Computed values

Formula	Symmetry	Case	Method	Density of states within about 0.2 eV of the Fermi energy [states/eV per atom]
monoclinic Ti2NiAs(001) surface	P21/m, #11	13.1 Å film	SCAN+rVV10	0.985